{"compound": "SnLi₂Cl₆", "space_group": "Fm3̄m, No. 225", "method": "SevenNet-0 (machine-learned potential)", "formation energy per atom [eV atom⁻¹]": -1.19}
{"compound": "Pb2ZrTiO6", "space_group": "Pmm2", "system": "+1% biaxial strain in the (001) plane", "method": "SCAN", "mean atomic volume [Å^3/atom]": 13.8}